DFT results

crystal; system; method; remark; enthalpy change of the reaction at 298 K [kJ mol⁻¹]
gas-phase reaction RuO4 + Si(OH)(NH2)3 → RuO3(OSi(NH2)3)(OH); "second reactant: a molecular model of a silanol on nitride; surface modeled: silicon nitride"; PW6B95-D3(BJ)//ωB97X-D3(BJ); "not checked against measurements; a species has a lower, rearranged form"; 88.1